Calculated properties

Ca4MgAu in C2/c; DFT (r2SCAN); average Ca Bader charge 1.13 e; average Mg Bader charge -2.24 e; average Au Bader charge -2.27 e
MnMoSe₄ in Cm; r²SCAN+rVV10; average Mn Bader charge 1.05 e; average Mo Bader charge 1.19 e; average Se Bader charge -0.56 e
BaPtAuIn in R3m; DFT (r2SCAN); average Ba Bader charge 1.34 e; average Pt Bader charge -1.08 e; average Au Bader charge -0.82 e; average In Bader charge 0.56 e
Fr₂Hg₃Ge₂S₈ in P1̄; r²SCAN+rVV10; average Fr Bader charge 0.85 e; average Hg Bader charge 0.54 e; average Ge Bader charge 1.43 e; average S Bader charge -0.77 e
Cs₄Y₃ScTe₈ in R3̄m; r²SCAN+rVV10; average Cs Bader charge 0.75 e; average Y Bader charge 1.88 e; average Sc Bader charge 1.74 e; average Te Bader charge -1.30 e
Sr5PdPt in P21/m; DFT (r2SCAN); average Sr Bader charge 0.95 e; average Pd Bader charge -2.29 e; average Pt Bader charge -2.46 e
K₂InPuBr₆ in P2₁/c; r²SCAN+U; average K Bader charge 0.87 e; average In Bader charge 0.75 e; average Pu Bader charge 1.94 e; average Br Bader charge -0.74 e
NiPt₁₂Cu₃ in P4/mmm; DFT (r2SCAN); average Ni Bader charge 0.57 e; average Pt Bader charge -0.17 e; average Cu Bader charge 0.51 e
Sr₂Mg₅Zn₃ in Cmc2₁; DFT (r2SCAN); average Sr Bader charge 1.24 e; average Mg Bader charge 1.00 e; average Zn Bader charge -2.49 e
Sc₆SiSe₅ in C2/m; DFT (r2SCAN); average Sc Bader charge 1.59 e; average Si Bader charge -2.15 e; average Se Bader charge -1.48 e
Y₅Br₈ in C2/m; r²SCAN+rVV10; average Br Bader charge -0.78 e
Ti₂Pd₅Cu in I4/mmm; DFT (r2SCAN); average Ti Bader charge 1.52 e; average Pd Bader charge -0.59 e; average Cu Bader charge -0.08 e
La4N2SeS2 in C2/m; r²SCAN+rVV10; average La Bader charge 1.84 e; average N Bader charge -1.65 e; average Se Bader charge -1.28 e; average S Bader charge -1.39 e
Au₅In in C2/m; DFT (r2SCAN); average Au Bader charge -0.19 e; average In Bader charge 0.96 e
AgTeS in P1; r²SCAN+rVV10; average Ag Bader charge 0.33 e; average Te Bader charge 0.36 e; average S Bader charge -0.69 e
C14H20O8 in C2; r²SCAN+rVV10; average C Bader charge 0.58 e; average H Bader charge 0.05 e; average O Bader charge -1.16 e
BaPd₂AuP in P4/nmm; DFT (r2SCAN); average Ba Bader charge 1.36 e; average Pd Bader charge -0.24 e; average Au Bader charge -0.50 e; average P Bader charge -0.39 e
Ca5Mg3Cl16 in Cm; r²SCAN+rVV10; average Ca Bader charge 1.59 e; average Mg Bader charge 1.74 e; average Cl Bader charge -0.82 e
La₃Rh₈In in R3m; DFT (r2SCAN); average La Bader charge 1.40 e; average Rh Bader charge -0.58 e; average In Bader charge 0.49 e
AgSO₃F in C2/m; r²SCAN+rVV10; average Ag Bader charge 0.81 e; average S Bader charge 4.04 e; average O Bader charge -1.37 e; average F Bader charge -0.74 e
SrGa₂O₄ in P2₁/c; DFT (r2SCAN); average Sr Bader charge 1.66 e; average Ga Bader charge 1.90 e; average O Bader charge -1.37 e
Mg₆NiRh₅ in Immm; DFT (r2SCAN); average Mg Bader charge 1.58 e; average Ni Bader charge -1.06 e; average Rh Bader charge -1.68 e
Gd₂RuPt in P4/mmm; DFT (r2SCAN); average Gd Bader charge 1.45 e; average Ru Bader charge -1.40 e; average Pt Bader charge -1.50 e
BaAg₂Se₂ in I4/mmm; r²SCAN+rVV10; average Ag Bader charge 0.25 e; average Ba Bader charge 1.44 e; average Se Bader charge -0.97 e
HfZrAs2Se2 in Imm2; DFT (r2SCAN); average Hf Bader charge 1.89 e; average Zr Bader charge 1.83 e; average As Bader charge -0.84 e; average Se Bader charge -1.02 e
LaCrS₃ in Pnma; DFT (r2SCAN); average La Bader charge 1.92 e; average Cr Bader charge 1.40 e; average S Bader charge -1.11 e
RbSn₂BrCl₄ in I4/mcm; r²SCAN+rVV10; average Rb Bader charge 0.87 e; average Sn Bader charge 1.29 e; average Br Bader charge -0.64 e; average Cl Bader charge -0.70 e
Fr2CaSnCl6 in Fm-3m; r²SCAN+rVV10; average Fr Bader charge 0.89 e; average Ca Bader charge 1.58 e; average Sn Bader charge 1.37 e; average Cl Bader charge -0.79 e
C₇H₆BrN₃O in P1̄; r²SCAN+rVV10; average C Bader charge 0.62 e; average H Bader charge 0.16 e; average O Bader charge -1.27 e; average N Bader charge -1.32 e; average Br Bader charge -0.07 e
VMnRu in P3m1; DFT (r2SCAN); average V Bader charge 0.98 e; average Mn Bader charge 0.20 e; average Ru Bader charge -1.17 e
Hf₂Ni₂Sn in P4₂/mnm; DFT (r2SCAN); average Hf Bader charge 1.52 e; average Ni Bader charge -1.23 e; average Sn Bader charge -0.58 e
NbBr3 in P-1; r²SCAN+rVV10; average Nb Bader charge 1.57 e; average Br Bader charge -0.52 e